Calculated properties

* HgMg2Sn [Fm-3m]: r²SCAN volume per atom 22.3 Å³ per atom
* In3Rh2 [P-3m1]: MACE-MPA-0 (machine-learned potential) volume per atom 19.9 Å³ per atom